DFT results

With DFT (r2SCAN), we obtain for In$_{4}$AlBP$_{4}$As$_{2}$ in P1, #1 a hole effective mass m$_{h}$* harmonically averaged over directions of 0.187 m_e and a ΔE$_{mix}$ vs. Cm In$_{2}$BP$_{2}$As and Cm In$_{2}$AlP$_{2}$As of 3.438 meV per atom.
With DFT (LDA), we obtain for the point defect V$_\text{Zr}^{0}$ (12-fold site) in Zr$_{6}$GaBi$_{2}$ in P-62m, #189 (periodic cell with 27 atoms) a N(E) within ~0.4 eV of E$_{F}$ of 0.792 states/eV per atom.
With r2SCAN+D3(BJ), we obtain for TiPt3Se8 in P2/m a formation energy of -0.61 eV atom⁻¹.
Calculations on the (100) surface of W3Al8 in C2/m (8.9 Å film) with hybrid DFT (HSE06) yield a N(E) within ~0.2 eV of E$_{F}$ of 0.409 states/eV per atom.
Calculations on the point defect V$_\text{Au}^{0}$ in HfAuAg in I4mm, #107 (periodic cell with 27 atoms) with hybrid DFT (HSE06) yield a N(E) within ~0.4 eV of E$_{F}$ of 0.369 states/eV per atom.
With PET-OMAD-S (machine-learned potential), we obtain for the (110) surface of BaCaCdAsBi in Cmc21 (8.9 Å film) a surface energy of 0.64 J/m².
With hybrid DFT (HSE06), we obtain for the point defect V$_\text{Se}^{0}$ in Ag$_{2}$HgSe$_{2}$ in C2/m, #12 (35-atom supercell, referenced to the pure elements) (remark: doubtful: it includes the strain energy of another functional's geometry) an E$_{f}$ of 1.45 eV.
With r2SCAN-L, we obtain for Ir substituting for Ni (site 1 of 2) in Ni4ZnO8 in R-3m (1 in 8) (remark: not the ground state; doubtful: it includes the strain energy of another functional's geometry) a ΔE$_{sub}$ of 0.98 eV.
Calculations on a neutral Sn vacancy (site 1 of 2) in Mg4GaSn3 in P4/mmm (32-atom cell, from the pure elements) with r2SCAN+SOC (remark: doubtful: it includes the strain energy of another functional's geometry) yield an E$_{f}$ of 0.22 eV.
Calculations on CdI2-type CoBr$_{2}$ with r2SCAN+rVV10 yield a magnetization M of 1.00 μB per atom.
With DFT (r2SCAN), we obtain for a freestanding sheet of HfSe$_{3}$ an ionization potential of 5.59 eV.
Calculations on Pd$_{9}$Ni$_{2}$Te in P4/mmm, #123 with DFT (LDA) yield a N(E) within ~0.4 eV of E$_{F}$ of 1.401 states/eV per atom, a spin polarisation in the vicinity of the Fermi level of -23.49 % and a max. atomic spin moment m$_{s}$ of 0.602 Bohr magnetons.
With hybrid DFT (HSE06), we obtain for an YScIn$_{2}$N$_{4}$(110) slab in P4mm, #99 (4.7 Å slab) an average nearest-neighbor distance of 2.218 Å, a slab thickness d between the centres of the outermost atoms of 2.435 Å and a minimum interatomic distance of 2.085 Å.
Calculations on the point defect V$_\text{Ag}^{0}$ in Pd$_{7}$Ag in Fm-3m, #225 (Ag-rich environment, 32 atoms per supercell) with DFT-PBEsol (remark: doubtful) yield an E$_{f}$ of 1.32 eV.
With DFT (r2SCAN), we obtain for the point defect V$_\text{Se}^{0}$ (site 1 of 3) in Hg$_{7}$Se$_{3}$Te$_{4}$ in Cm, #8 (42-atom supercell, referenced to the pure elements) an E$_{f}$ of 1.27 eV.
With hybrid DFT (HSE06), we obtain for a Sr$_{2}$ScBiO$_{6}$(11-20) slab in R-3, #148 (11.6 Å slab) an E$_{vac}$ − E$_{CBM}$ of 4.01 eV.
Calculations on YSc$_{3}$GaN$_{5}$ in Imm2, #44 with hybrid DFT (HSE06) yield a unit-cell parameter a of 3.198 Å, a b of 4.577 Å, a c-axis lattice parameter of 15.96 Å, a theoretical density of 5.165 g cm⁻³, an average nearest-neighbor distance of 2.214 Å and an average bond length from Ga to its 6 closest atoms of 2.245 Å.
With DFT (LDA), we obtain for MnRe3Al2 in Amm2 (remark: doubtful: it includes the strain energy of another functional's geometry) a formation energy of -0.22 eV atom⁻¹.
Calculations on ZrPt$_{4}$S$_{5}$Se$_{5}$ in Cm, #8 with r2SCAN+D3(BJ)-ATM yield a formation energy of -0.72 eV atom⁻¹.
With hybrid DFT (HSE06), we obtain for LaZn$_{5}$Ga$_{2}$ in Immm, #71 a N(E) within ~0.4 eV of E$_{F}$ of 0.239 states/eV per atom.
Calculations on YSi in P21/m with DFT-PBEsol yield a N(E) within ~0.4 eV of E$_{F}$ of 0.541 states/eV per atom, a Voigt–Reuss–Hill shear modulus of 69.75 GPa, a Hill Young's modulus E$_{H}$ of 168.5 GPa, a Hill-averaged Poisson ratio of 0.208, a speed of sound (longitudinal, polycrystalline) of 6.403 km/s and a polycrystalline transverse sound velocity of 3.889 km/s.
Calculations on SrZrSb$_{2}$O$_{8}$ in Cmmm, #65 with DFT-PBEsol yield a low-frequency dielectric constant of 20.8.
With GAM, we obtain for Fe$_{3}$B$_{4}$ in Immm, #71 a magnetization M of 0.67 μB per atom.
With DFT (r2SCAN), we obtain for Hf$_{2}$MnIr$_{2}$PtAl$_{2}$ in P-4m2, #115 a N(E) within ~0.4 eV of E$_{F}$ of 0.299 states/eV per atom.